DFT results

Crystal  Symmetry  Case  Method  Largest spin moment on one atom [μB]
(110) AlCrFeHf surface  No. 216  4.3 Å thick  DFT-r2SCAN  3.493